Computed values

According to r2SCAN, Pd8Zr33N30 [R32] has a net magnetic moment μ of 0.0 Bohr magnetons per atom. At the r²SCAN's harmonic phonons level, chalcopyrite CuAlS2 [I-42d] shows a ΔEg(ZPR) at fixed lattice constants with r²SCAN phonons of -95 meV and a ΔEg(300 K) at fixed lattice parameters with r2SCAN phonons of -150 meV. At the r2SCAN level, La3HfN4 [R-3m] shows a K0 of 158 GPa. According to r2SCAN, the (100) face of Cs4Na2La2H3F9 [Pm-3m] has a surface formation energy of 0.3 J/m². According to r2SCAN, the (001) face of BaNb2MoO6 [Cmcm] has an IP of 1.6 eV. According to r2SCAN, MgIn14TcO24 [P-1] has a formation enthalpy of -1.9 eV atom⁻¹. According to r2SCAN, HgAl2F6 [Fd-3m] has an electronic contribution to the dielectric constant from r2SCAN of 2.59. At the r²SCAN+rVV10 level, the (100) face of RhPdAuIn2 [P2/m] shows a work function Φ of 4.7 eV. According to r2SCAN, the (112) face of Rh2TiSn [I4/mmm] has a work function Φ of 4.3 eV. According to r²SCAN+rVV10, indium metal [P4/mmm] has a net magnetic moment μ of 0.0 Bohr magnetons per atom. At the r²SCAN+rVV10 level, NaCaMgZrCo3Si3 [P4mm] shows an average volume per atom of 18 Å3/atom. At the r2SCAN level, MgBe3S4 [Pmn21] shows a conduction-band effective mass of 0.50 m_e. According to r²SCAN+rVV10, Sc2Zr3ZnSb3 [P63/mcm] has a shear modulus of elasticity of 72 GPa and a Young's modulus of 176 GPa. According to r²SCAN+U, Ni19FeO20 [C2/m] has an energy above the lowest-energy combination of other phases of 9 meV atom⁻¹. At the r2SCAN level, Ru3Ga [P63/mmc] shows a net magnetic moment μ of 0.6 Bohr magnetons per atom. At the r²SCAN+rVV10 level, HgIn4Te2Se [P2/m] shows a shear modulus of elasticity of 15 GPa and a Young's modulus of 41 GPa. According to r2SCAN, LaPaO4 [Fd-3m] has a K0 of 190 GPa. At the DD-RSH-CAM with spin-orbit coupling level, AgTeO3 [R-3] shows a calculated VBM–CBM gap of 1.5 eV. At the r²SCAN+rVV10 level, CsHf12In3Bi3 [Amm2] shows a Wulff shape elongation of 1, a flatness of the Wulff construction of 3.04, a fractional area of the dominant set of symmetry-equivalent faces on the Wulff polyhedron of 59 %, a weighted surface energy of the Wulff shape of 0.85 J/m², an energy of formation of a 5 nm nanocrystal of 0.030 eV atom⁻¹ and an equilibrium morphology sphericity of 0.75. At the r2SCAN level, Ni8Pt8B [I4/mmm] shows a largest local moment of 0.99 μ_B, a Js of 0.45 T, a magnitude of the spin polarization at the Fermi level of 49 % and an energy of the lowest non-ferromagnetic order relative to the ferromagnetic state of 35 meV per magnetic atom. According to r2SCAN, the (10-11) surface of CrAs [P63/mmc] has a surface formation energy of 1.4 J/m². According to HSE06, CaMgCl4 [I41/a] has a calculated VBM–CBM gap of 6.7 eV. At the r2SCAN level, Ag3Mg2TaO6 [P63/mcm] shows a formation enthalpy of -2.0 eV atom⁻¹. According to r2SCAN, PdRuO4 [P2/m] has a density of 7.11 g/cm^3, an energy above the lowest-energy combination of other phases of -12 meV atom⁻¹, a cohesive energy of 4.47 eV atom⁻¹ and a N(EF) of 0.12 per eV per atom. According to r2SCAN, Ti3Pd2AuBN2 [P3m1] has a density of 9.16 g/cm^3, an energy above the lowest-energy combination of other phases of 98 meV atom⁻¹, a cohesive energy of 5.71 eV atom⁻¹ and a N(EF) of 0.41 per eV per atom. At the r²SCAN+rVV10 level, KZr2OTe2 [P4/mmm] shows a density of 5.21 g/cm^3, an energy above the lowest-energy combination of other phases of 59 meV atom⁻¹, a cohesive energy of 5.19 eV atom⁻¹ and a N(EF) of 0.26 per eV per atom. At the r2SCAN level, the (110) face of HfZr2 [Cmcm] shows a surface formation energy of 1.8 J/m². At the HSE06 level, ZrWTeO8 [P2] shows a calculated VBM–CBM gap of 4.4 eV. According to r2SCAN, ZrGeSi [Cmcm] has a formation enthalpy of -0.6 eV atom⁻¹. At the r2SCAN level, Pb3Cd2S3F4 [C2] shows an average volume per atom of 21 Å3/atom. According to r²SCAN+U+rVV10, MnInGaS4 [P3m1] has a K0 of 53 GPa. According to r2SCAN, molybdic anhydride [P212121] has a density of 4.20 g/cm^3, an energy above the lowest-energy combination of other phases of 10 meV atom⁻¹ and a cohesive energy of 5.60 eV atom⁻¹. Experimentally, MoO3 (orthorhombic, Pnma) has a density of 4.692 g/cm³ and a cohesive energy of 2136 kJ/mol (atomization energy at 0 K).